We ran r2SCAN on the recoil ejection of MgF from the surface of bare MgO(100) modified by 2:1 F-for-O replacement (0.7/nm²) (MgF with its bridging ligands kicked collectively along the outward normal, 4 Mg–O + 1 Mg–F + 1 F–Mg bonds to the surface, Mg depth 1.41 Å below the top atom, cell area 1.41 nm², 0 K) and found that its mean Bader charge ⟨q_F⟩ of its bonding partners before the recoil is -0.92 e, its mean Bader charge ⟨q_Mg⟩ of its bonding partners before the recoil is 1.70 e and its mean Bader charge ⟨q_O⟩ of its bonding partners before the recoil is -1.66 e.